1. silanol-terminated SiO2(101) in the α-cristobalite structure, αOH = 4.9 OH/nm² (single silanols only), reaction O-SiPh(OMe)2* + H2O + H2O → O-SiPh(OH)(OMe)* + MeOH + H2O (co-reactant's ligand exchange; following O-H* + SiPh(OMe)3 → O-SiPh(OMe)2* + MeOH; the grafted Si is bonded to one O of the surface), lateral cell area of 1.63 nm²: ωB97M-V//r²SCAN+rVV10 (remark: not checked against measurements) co-adsorption energy of both molecules before reaction (negative if bound) -1.26 eV, reaction energy (from the separated reactants to the separated products) 0.08 eV, reaction energy (from the separated reactants to the separated products, at the best site found) -0.03 eV, reaction energy (from the separated reactants to the adsorbed products, before desorption) -1.02 eV, desorption energy of both gaseous products 1.10 eV
2. silicon (100)-(2×1) with a single hydrogen on each dimer atom, etch step (*O)2(*SiH)SiF + HF(g) + H2O(g) → (*O)2SiF2 + *SiH2 + H2O(g) (HF breaking the Si-Si dimer bond, with H2O as the proton's relay; O inserted in two of its back bonds), A = 1.18 nm² per surface cell: ωB97M-V//r²SCAN+rVV10 (remark: not checked against measurements) co-adsorption energy of both molecules before reaction (negative if bound) -0.80 eV, reaction energy (from the separated reactants to the separated products) -2.02 eV, reaction energy (from the separated reactants to the adsorbed products, before desorption) -2.26 eV, desorption energy of the gaseous product 0.24 eV
3. β-Si3N4(0001) with a mixed termination of 6.0 NH2 nm⁻² and 6.0 NH nm⁻², etch step (*N)2(*NH)GeF + HF(g) + H2O(g) → (*N)2GeF2···*NH2 + H2O(g) (HF adding across the Ge-N back bond (to *NH), with H2O as the proton's relay; Ge in place of the reacting Si atom), 1.50 nm² slab model: rev-vdW-DF2//r²SCAN+rVV10 (remark: not checked against measurements) co-adsorption energy of both molecules before reaction (negative if bound) -1.15 eV, reaction energy (from the separated reactants to the separated products) -0.06 eV, reaction energy (from the separated reactants to the adsorbed products, before desorption) -0.67 eV, desorption energy of the gaseous product 0.61 eV